Simulation summary

Formula & Space group & Case & Theory & Remark & Result \\
\hline
bare TiN(100) & - & surface Ti atom (bonded to 5 N, and to Si of the adsorbate; 0.1 Å below the adsorbate-free surface's top heavy atom) beside intact adsorbed SiCl2, coverage 0.86 per nm² & PBEsol ΔSCF on r2SCAN+rVV10 geometries & its lab check passed, but had no case like this; its calibration, in a metal, may not carry over & BE(Ti 2p3/2) relative to the Fermi edge with single-line experimental calibration 454.60 eV \\
reaction NH* + O* → OH* + N* on Al-terminated D023-ZrAl3(110) & - & - & optB88-vdW//rev-vdW-DF2 & the same calculation in rev-vdW-DF2 missed its lab check & E_a relative to separately adsorbed reactants 1.43 eV \\
SiH₃SiHSiH₃ adsorbed on (112)-oriented, Si-terminated tetragonal WSi₂ after predeposition of 9.6 Si atoms per nm² & - & lateral cell area: 1.24 nm² & rev-vdW-DF2 & this method missed its lab check on clean surfaces; the surface itself rearranges & formation energy relative to SiH₄(g) and H₂(g) -1.11 eV; coverage-induced change in adsorption energy from the clean surface (positive if weaker) 0.03 eV \\
alpha-quartz silica & - & silver-for-silicon substitution, charge +1, spin 1, about C1 symmetry, nucleus: O with 1 Si at 1.70 Å and 1 Ag at 2.23 Å, with the most spin & r2SCAN on HSE06 geometries & a lower, rearranged state exists; may be spin-contaminated; in a test radical the isotropic part was over 25% off the all-electron value & isotropic ¹⁷O hyperfine constant A_iso -53.6 MHz; axial component of the ¹⁷O hyperfine tensor, (A∥ − A_iso)/2 -61.6 MHz \\
fluorinated wurtzite ZnO(10-10), with 11.9 F per nm² & - & ligand transfer F* + BI3 → I* + BFI2, which hands I to a top Zn atom (originally bonded to 4 F and 1 O), 1.34 nm² cell & HSE06-D3(BJ)//r2SCAN+rVV10 & r2SCAN+rVV10 missed its lab check on barriers; a higher saddle may lie on the way; the surface is metastable, as it has a lower form & barrier height measured from the adsorbed state 0.20 eV; transition-state energy relative to the separated reactants -1.40 eV; reverse barrier height referenced to the adsorbed products 0.23 eV \\
hydroxylated h-La₂O₃(0001) with 10.0 OH/nm² & - & reaction O-H* + ZnEt2 → O-ZnEt* + C2H6 (first ligand exchange), lateral cell area of 1.20 nm² & HSE06-D3(BJ)//r2SCAN+rVV10 & not checked against measurements & E_ads before reaction (negative = bound) -1.36 eV; net reaction energy including product desorption, from separated reactants to separated products -1.74 eV; energy of reaction from isolated reactants to adsorbed products, before any product desorbs -2.16 eV; E_des (product) 0.42 eV \\
P-4m2 phase of GaAlAs₂ with magnesium substituted for 3.12% of its aluminum atoms (3.4×10²⁰ dopants per cm³) & - & non-SOC calculation, ordered alloy host at its undoped r2SCAN lattice constants, periodic neutral impurity array & LAK on r2SCAN geometries & not checked against measurements & p/N_A 1 \\
first transition state in the aqueous oxidation of the Ge-Si bond of Ge(SiH3)2(OH)-SiH3 (a cluster model of SiGe) by H2O2 with HF & - & 3 further explicit waters, etchant at 1 mol/L, its parts already together, multistep oxidation; at this point: Si-F forms & B3LYP-D4/C-PCM & - & Ge(central)–Si(leaving) bond length 2.392 angstrom; imaginary frequency (absolute value) 89 cm-1 \\
a-InGaZnO₄ model prepared by cooling at 3 K/ps & - & In atom (bonded to 6 O at 2.09 to 2.47 Å), no defects, quench #6 & LAK on r2SCAN geometries & such values missed their lab check, which had only other elements; a learned potential made the glass & ¹¹⁵In nuclear quadrupole coupling constant (C_Q) -149 MHz \\
nickel disilicide & Fm3̄m, no. 225 & interstitial rhenium & r2SCAN meta-GGA & not checked against measurements & dissolution energy of Re, referenced to bulk Re 1.13 eV \\
silicon & - & substitutional cadmium, overall spin moment 1 μB when the defect charge is -1, 0 μB when it is -2 & HISS & - & configuration coordinate displacement ΔQ for the -1/-2 transition 1.54 amu^½ Å; largest atom displacement on changing charge state, -1/-2 0.09 angstrom \\
wurtzite-structure Al₀.₇₅Sc₀.₂₅N containing 2.08 at.% zinc and 2.08 at.% hafnium relative to total cations & - & zero stress, single Al₃₄Sc₁₂HfZnN₄₈ SQS, homogeneous polarization switching via the nonpolar h-BN-like phase & r2SCAN+rVV10 & - & mean displacement of the anion sublattice relative to the cation sublattice 1.092 angstrom; effective charge of an anion over its travel -3.00 e \\